Calculated properties

According to r2SCAN+rVV10, (Sr, Zr) co-substituted perovskite CaTiO3 (1 Sr on Ca sites and 1 Zr on Ti sites per 8 formula units) (space group P1, single quasi-random configuration, relaxed stress-free cell) (remark: not checked against measurements) has a mean zirconium–ligand distance of 2.065 angstrom, a minimum bond length around Zr of 2.061 angstrom, a CN_eff(Zr) of 6, a largest zirconium shift from the ideal position of 0.02 angstrom and a largest oxygen shift from the ideal position of 0.57 angstrom.